Simulation summary

Calculations on the AlFe2Mo(110) surface (Fm-3m) (4.1 Å slab) with r2SCAN (remark: not the ground state; doubtful: it includes the strain energy of another functional's geometry) yield a surface energy of 2.33 J/m2. With HSE06, we obtain for the (10-10) surface of Ti2FeAl3 (P63/mmc) (13.1 Å film) a calculated band gap of 0.00 eV. With PBEsol, we obtain for the CoMn3(0001) surface (P63/mmc) (5.8 Å slab) (remark: doubtful) a net magnetic moment of 0.34 μB/atom. With r2SCAN+SOC, we obtain for Ge2Pt (Pnnm) (remark: doubtful: it includes the strain energy of another functional's geometry) a formation energy of -0.31 eV/atom. Calculations on BaMoO3 (P63/mmc) with PBEsol+DMFT yield a largest lasting moment of a d shell in the paramagnet of 0.474 μB and a largest instantaneous moment of a d shell of 1.677 μB. Calculations on the CaLa2Mg(110) surface (P4/mmm) (11.3 Å slab) with HSE03+SOC yield a density of states within about 0.2 eV of the Fermi level of 0.972 states/eV per atom. Calculations on the C2CuNZr4(11-20) surface (R-3m) (8.2 Å slab) with HSE06 yield a work function of 2.96 eV. Calculations on CsAuCdTe2 (C2/m) with HSE06 yield a calculated widest gap near the Fermi level of 2.557 eV and a calculated gap between filled and empty levels of 2.557 eV. Calculations on the Hf4MoPd(110) surface (P4/mmm) (11.7 Å slab) with HSE06 yield a work function of 4.20 eV. With EAM (force field), we obtain for Ag4AlAuCu3 (Cm) a bulk modulus of 127 GPa. Calculations on the AgZr5(101) surface (P4/mmm) (12.2 Å slab) with HSE06 yield a calculated band gap of 0.00 eV. Calculations on a freestanding sheet of BrHIY (P63mc) (3-layer) with rVV10 (remark: doubtful) yield an ionization energy of 5.75 eV. With LDA, we obtain for the (11-20) surface of Ti2NSb (P63/mmc) (8.0 Å film) a density of states within about 0.2 eV of the Fermi level of 0.709 states/eV per atom. Calculations on Ti3Zn3N (Fd-3m) with r2SCAN+rVV10 yield a density of states within about 0.4 eV of the Fermi level of 0.678 states/eV per atom. With HLE16, we obtain for an In atom occupying a Ni lattice site in As2BaNi2O8 (R-3) (site fraction 1/8) a net spin moment of the cell of 13 μB and a largest spin moment on one atom of 1.501 μB. Calculations on the AlTa5W4(110) surface (P4/mmm) (6.9 Å slab) with r2SCAN (remark: doubtful) yield a density of states within about 0.2 eV of the Fermi level of 0.857 states/eV per atom. Calculations on an Er atom occupying a Sr lattice site in cubic O3SrTi (Pm-3m) (site fraction 1/8) with PBEsol (remark: doubtful: the cell's symmetry or starting geometry may have kept it from a lower structure) yield a substitution energy of -0.05 eV. With mBEEF, we obtain for IrOPtRaSe5 (P1) a density of states within about 0.4 eV of the Fermi level of 0.614 states/eV per atom. With HSE06, we obtain for a neutral S-on-Te antisite in Pb4S2SeTe (C2) (32-atom cell) a calculated widest gap near the Fermi level of 1.024 eV and a calculated gap between filled and empty levels of 1.024 eV. With SOGGA, we obtain for the Ir2NiRu3(11-20) surface (P3m1) (8.1 Å slab) (remark: doubtful: it includes the strain energy of another functional's geometry) a surface energy of 3.67 J/m2. Calculations on a sheet of La2GeI2 (R-3m) (3 layers) with HISS yield an electron affinity of 4.47 eV. Calculations on an In atom occupying a Sn lattice site in La3O3Sn (C2/m) (site fraction 1/4) with PBEsol (remark: doubtful) yield a substitution energy of 0.59 eV. With PBEsol+DMFT, we obtain for a neutral Co interstitial in Co2BiO6 (P-31m) (27-atom cell) a largest lasting moment of a d shell in the paramagnet of 0.152 μB and a largest instantaneous moment of a d shell of 1.233 μB. Calculations on the GdO2(010) surface (C2/m) (7.8 Å slab) with r2SCAN yield an ionization energy of 4.30 eV.